Computed values

Within r2SCAN, TaGeAs in P4/nmm is found to have a volume of 16.9 Å³/atom.
Within r2SCAN+rVV10, Li3AuO3 in P42/mnm is found to have a shear modulus of 35 GPa and a Young's modulus of 92 GPa.
Within r2SCAN, AgKO₄P in No. 49 is found to have a formation energy of -1.78 eV/atom.
Within HSEsol, KAlS2 in C2/c is found to have a magnetic moment of 0.00 μB/atom.
Within r2SCAN+rVV10, ReI$_2$Cl$_2$ in Fdd2, no. 43 is found to have a largest altermagnetic splitting of 0.24 eV, a mean altermagnetic splitting of 0.044 eV and a lead of the best altermagnetic order over the best other of 1.9 meV per magnetic atom.
NiKCsAs$_2$ in Cmcm, no. 63 was studied in r2SCAN, where its volume equals 30.2 Å³/atom.
Within r2SCAN, La3Cu3As4 in I-43d is found to have a volume of 21.0 Å³/atom.
SnRaSe$_2$S in Pnma, no. 62 was studied in r2SCAN+rVV10, where its volume equals 28.2 Å³/atom.
Within DD-r2SCANH with spin-orbit coupling, AgBS$_3$ in P2$_1$/c, no. 14 is found to have an excess of the least direct gap over the band gap by DD-r2SCANH of 0.12 eV.
Within r2SCAN, Al$_3$Ga$_2$Ti$_2$Ge in P4mm, no. 99 is found to have a magnetic moment of 0.00 μB/atom.
Within r2SCAN, Os$_2$TiZnSr$_4$O$_{12}$ in P-1, no. 2 is found to have a volume of 12.2 Å³/atom.
Within PBE, Dy$_2$SeS$_2$ in Pnma, no. 62 is found to have a volume of 27.4 Å³/atom.
Mn$_3$Rb$_4$F$_{11}$ in P4mm, no. 99 was studied in r2SCAN+U, where its largest atomic moment equals 4.23 μB, its magnetisation equals 0.15 T and its lead of parallel spins over the best other order equals -23 meV per magnetic atom.
Within r2SCAN+U, PaLuCeO$_6$ in Cmcm, no. 63 is found to have a bulk modulus of 208 GPa.
Within r2SCAN, Al$_4$NiFe$_4$W in P4/nmm, no. 129 (remark: the magnetic order is undecided) is found to have a lead of parallel spins over the best other order of 0.0 meV per magnetic atom.
Within r2SCAN, Ruddlesden–Popper Co$_2$Sr$_3$O$_5$Cl$_2$ is found to have a spin polarisation of a current along its best direction of 0.0 %, a largest altermagnetic splitting of 0.00 eV and a mean altermagnetic splitting of 0.000 eV.